{"compound": "Mg3Zr2Ru", "space_group": "P4/mmm", "method": "PET-OMat-S (machine-learned potential)", "formation energy [eV per atom]": -0.2}